When Ce substituting for V in D022 VAl3 in I4/mmm (1 in 9) is calculated with GGA-PBEsol, the density of states within about 0.4 eV of the Fermi energy is 0.655 states/eV per atom and the near-EF spin polarization is 9.90 %.
We ran PBEsol+D3(BJ) on the (001) facet of dibarium trisilicate in P21/c, #14 (t_film = 13.9 Å) and found that its E_vac − E_VBM is 3.48 eV.